1. Ru at the Σ17 (530)[001] symmetric tilt grain boundary in bcc Mo, substituting for Mo, 3.46 solute atoms per nm²: LAK + Landauer transport (remark: the same calculation in r2SCAN missed its lab check on pure metals' clean boundaries; the solute changed the boundary's structure; may not be converged) solute-induced increase in specific grain boundary resistance -0.086 fΩ m², specific resistance 0.850 fΩ m², 1 − T̄ (T̄ = mean electron transmission probability) 49.6 %, Landauer–Büttiker conductance per unit area 0.5830 ×10¹⁵ S/m²